formula; system; theory; remark; total kinetic energy of the slab atoms after 295.5 fs [eV]
reconstructed bare β-Si₃N₄(0001); one impact of a neutral 25 eV Ar atom, incidence: normal, impact parameters: 0.67 Å (N, 0.5 Å deep) and 1.64 Å (Si, 0.9 Å deep), slab temperature: 0 K, depth origin: topmost host atom, positive downward; r2SCAN molecular dynamics; one trajectory, not a mean; 4.82